Calculated properties

## hydroxylated α-Al2O3(0001), with 15.3 bridging OH per nm², F atom (bonded to Mo; accepting an H bond from O; one of 5 alike) of intact adsorbed MoF6, coverage 0.73 per nm²
r2SCAN ΔSCF on r2SCAN+rVV10 geometries results
remark: not checked against measurements; a bond of the surface opens; less sure, as electrons probably drifted into a level that the hole pulls down
F 1s binding energy shift relative to F bonded to Mo in gas-phase MoF<sub>6</sub>: -4.31 eV
final-state term of ΔBE(F 1s) vs. gas-phase MoF<sub>6</sub> (reference F bonded to Mo): -1.24 eV

## amorphous SiO<sub>2</sub> with 4.1 OH groups/nm², F atom (bonded to Si of the surface) of reacted BF3 (split into BF2 (on O) and F (on Si)), 0.69 nm⁻² coverage
HSE06 ΔSCF on r2SCAN+rVV10 geometries results
remark: not checked against measurements; one small patch, and a learned potential made the glass; the surface is metastable, as it has a lower form; other products may be lower
F 1s binding energy shift relative to F bonded to B in gas-phase BF<sub>3</sub>: -1.58 eV